Computed values

We ran harmonic transition-state theory on r2SCAN+rVV10//rev-vdW-DF2 on CH2C(O)CHC(O)O* → CHC(O)CHC(O)O* + H* on Rh(100) (remark: the same calculation in rev-vdW-DF2 missed its lab check on barriers) and found that its log10 k_fwd (s⁻¹) at 200 °C is 5.7, its log10 k_fwd (s⁻¹) at 300 °C is 7.1, its log10 k_fwd (s⁻¹) at 400 °C is 8.0 and its base-10 logarithm of the per-site reverse rate constant in s⁻¹ at 300 °C and unit coverages is 7.8.

We ran r2SCAN with HSE06 band edges on B on Sb's site in Al8SbAs7 (space group F-43m) (an ordered alloy) (remark: unreliable, as a larger cell changes the relaxation energy greatly) and found that its Franck–Condon relaxation energy on electron trapping by the -1 charge state is 0.15 eV and its mean phonon energy E_ph for capture of an electron by the -1 charge state is 44 meV.

When the band of the bend of OH bonded to two Al (the highest in wavenumber of 4 such; one mode per cell) at the reacting site after the step O-H* + HfCl4 → O-HfCl3* + HCl on OH-terminated amorphous Al2O3 (7.2 OH nm⁻²) (slab model with a cell area of 1.1 nm²) is calculated with rev-vdW-DF2 (remark: such values missed their lab check in r2SCAN+rVV10; one small patch, and a learned potential made the glass; other bonds also changed, which the equation doesn't show; the product may have lower forms), the vibrational frequency in the harmonic approximation is 1304 cm-1.

When the gas-phase dissociation PdCl2(tmeda)⁻ → PdCl(tmeda) + Cl⁻ (tmeda: tetramethylethylenediamine) is calculated with ωB97M-V//ωB97X-D3(BJ) (remark: not checked against measurements), the ΔE of dissociation at 0 K is 1.13 eV.